Ni1 Pd1 Ti4 (space group P4/mmm, No. 123), (101) surface, outermost layer 2 Ti, subsurface NiPd by r²SCAN -> change in distance of the outermost Ti atoms from the slab midplane on relaxation -0.14 Å
Pt3 Rh1 Se8 (space group R3̄m, No. 166) by r²SCAN+rVV10 -> nearest-neighbour Rh–Se distance 2.48 Å, nearest-neighbour Pt–Se distance 2.50 Å
Cl7 K1 Mo2 O2 (space group C2/c, No. 15), (001) surface, outermost layer Cl, subsurface Cl by r²SCAN+U+rVV10 -> atom-projected moment m of the Mo atoms closest to the surface 0.40 μ_B
ZnO, Zn migration by the vacancy mechanism, wurtzite, charge -2 by RPA+ on HSE06's orbitals (remark: not checked against measurements) -> E_mig for one 3.24 Å hop (second-shortest jump length) 1.07 eV
P2 Sr2 Zn1 (space group Ibam, No. 72), Li_Sr center, growth conditions most conducive to defect formation by r²SCAN+rVV10 with HSE06 band edges -> ΔEf(q = 0) with the Fermi energy at the VBM 1.56 eV, ΔEf(q = -1) with the Fermi energy at the VBM 1.59 eV
diamond cubic Si (space group Fd-3m), Sn on Si's site next to interstitial H by HSE -> Eb for Sn_Si (q = 0) + Hᵢ (q = +1) -> (Sn_Si-Hᵢ) (q = +1) (positive means attraction) 0.01 eV, Eb for Sn_Si (q = 0) + Hᵢ (q = -1) -> (Sn_Si-Hᵢ) (q = -1) (positive means attraction) 0.22 eV
CaRh₀.₂₅Ru₀.₇₅O₃ (space group Pnma, No. 62), random alloy by r²SCAN -> volume 11.3 Å³ per atom
cubic double perovskite barium yttrium niobate, (111) surface, outermost layer a half layer of Y, subsurface BaO₃, from the bulk band edges by HSE -> electron affinity χ -0.75 eV
H5 Na3 Ni1 (space group Cmcm, No. 63), (110) surface, outermost layer H, subsurface Na by r²SCAN -> surface energy per unit area 0.39 J m⁻²
1T-stannic selenide, Snᵢ center by r²SCAN+rVV10 with HSE06 band edges (remark: further charges may be stable) -> ZPL energy for electron capture by the +4 charge state 0.77 eV, reorganisation energy λ for electron capture by a centre of charge +4 0.09 eV, mean phonon energy ħω for electron capture at q = +4 21 meV, S (Huang–Rhys, lower bound) for e⁻ capture at q = +4 4.1, classical electron capture barrier for charge state +4 1.36 eV, free-to-bound emission peak (radiative electron capture, initial q = +4) 0.69 eV
orthorhombic yttrium(III) fluoride, N hopping between interstitial positions, 3- charge state by HSE (remark: r2SCAN's barrier changed by +0.31 eV from the smaller supercell to the larger, so it may not be converged in the cell's size; r2SCAN's value in the smaller cell, where this and the later corrections are taken, differs from the larger cell's by 0.31 eV; this method missed its lab check) -> migration energy Em parallel to [0 0 1] 1.58 eV
N3 Sc1 W1 (space group P2₁/m, No. 11), Nb_W center by HSE -> ε(+3/−1) − Ev 0.78 eV, Ec − ε(+3/−1) 1.81 eV
Fe2 S2 Tl1 (space group Cmcm, No. 63), (041) surface, outermost layer S, subsurface 2 Fe, from the bulk band edges by r²SCAN -> E_vac − E_VBM 4.17 eV
orthorhombic copper cadmium germanium sulfide, Sb_Ge center, growth conditions most conducive to defect formation by r²SCAN with HSE06 band edges -> formation energy for EF in the middle of the band gap 1.33 eV
barium tungsten oxide-II, (100) surface, outermost layer O, subsurface O, O, O and Ba₂W₂, from the bulk band edges by HSE -> electron affinity χ 2.78 eV
Ag3 P11 (space group Cm, No. 8), neutral V_P center, 2a position, fractional coordinates 0.81, 0, 0.04, phosphorus-rich environment by r²SCAN -> formation energy 1.24 eV
Ni1 Pt2 (space group I4/mmm, No. 139), (103) surface, outermost layer Ni1 Pt2, subsurface Ni1 Pt2 by r²SCAN -> surface energy per unit area 1.76 J m⁻²
vanadium(IV) oxide (space group Pca2₁, No. 29), (110) surface, outermost layer O, subsurface V by r²SCAN+U -> atom-projected moment m of the V atoms closest to the surface 0.76 μ_B
Nb1 Pd1 Si1 (space group Pnma, No. 62), (001) surface, outermost layer Nb, subsurface Si by r²SCAN -> direction-averaged surface stress (tensile positive) 2.7 N/m
ordered Mg₀.₅Cd₀.₅Te (space group P4̄m2, No. 115), In_Cd center by DD-RSH-CAM -> ε(+1/0) − Ev 2.40 eV, Ec − ε(+1/0) 0.51 eV, ε(0/−1) − Ev 2.44 eV, Ec − ε(0/−1) 0.47 eV
hexagonal gallium mononitride, Cd_Ga center by HSE (remark: shallow levels aren't counted) -> highest stable charge state 0 e, most negative stable charge state -1 e
F6 Ni1 Pb1 (space group R3̄, No. 148), (011̄2) surface, outermost layer F, subsurface 2 F, from the bulk band edges by r²SCAN+U -> E_vac − E_VBM 9.76 eV
silver fluoborate (space group Pnma, No. 62), (210) surface, outermost layer F, subsurface F, F and AgBF by r²SCAN -> change in distance of the outermost F atoms from the slab midplane on relaxation 0.18 Å
ScAs₀.₇₆₇Se₀.₂₃₃ (space group Fm3̄m, No. 225), random alloy by r²SCAN -> volume 20.5 Å³ per atom
GaCr(BO3)2 (space group R-3), (10-14) surface, ending in 2 O over GaCrB2O2, from the bulk band edges by HSE -> E_vac − E_VBM 8.41 eV
LaAs₀.₂₅V₀.₇₅O₄ (space group P2₁/c, No. 14), random alloy by HSE -> band gap from the valence band maximum to the conduction band edge near k = (0.33, 0.11, 0.2) 5.36 eV, band gap to the lowest conduction state at the zone centre (Γ) 5.39 eV
Ni5InP (space group P4/mmm), (101) surface, ending in half a plane of Ni over Ni and Ni by r²SCAN -> surface energy per unit area 1.91 J m⁻²
Al2 Ga3 P3 S3 (space group Pmm2, No. 25), V_P center, Wyckoff position 1c at (0.5, 0, 0.74), growth conditions giving the defect its lowest formation energy by r²SCAN with HSE06 band edges (remark: further charges may be stable) -> formation energy for EF in the middle of the band gap 2.43 eV
zinc blende ZnSe (space group F4̄3m, No. 216), nearest-neighbor V_Se–V_Se pair by HSE -> metastable ε(+4/+3) − Ev 0.70 eV, metastable Ec − ε(+4/+3) 1.72 eV, metastable ε(+3/+2) − Ev 0.18 eV, metastable Ec − ε(+3/+2) 2.23 eV, metastable ε(+2/+1) − Ev 1.77 eV, metastable Ec − ε(+2/+1) 0.64 eV
sodium bis(oxalate)borate (space group Cmcm, No. 63), (101) surface, outermost layer a half layer of O, subsurface a half layer of O, a half layer of C, a half layer of NaB, a half layer of C, a half layer of O, a half layer of O and 2 O, from the bulk band edges by r²SCAN -> E_vac − E_VBM 8.09 eV
K1 Nb1 S2 (space group P6₃/mmc, No. 194), (101̄0) surface, outermost layer S, subsurface KNb, from the bulk band edges by HSE -> E_vac − E_VBM 3.34 eV
Co7 Ni3 (space group Amm2, No. 38), (115) surface, outermost layer Co7 Ni3, subsurface Co7 Ni3 by r²SCAN -> avg. surface energy γs 2.29 J m⁻², directionally averaged mean tensile surface stress f 2.3 N/m